Computed values

| compound | space group | method | N(E) within ~0.2 eV of E<sub>F</sub> [states/eV per atom] | mean Fermi velocity ⟨v<sub>F</sub>⟩ [10⁵ m/s] |
|---|---|---|---|---|
| NbCo<sub>2</sub>Al | P4/mmm | LDA | 0.738 | 3.835 |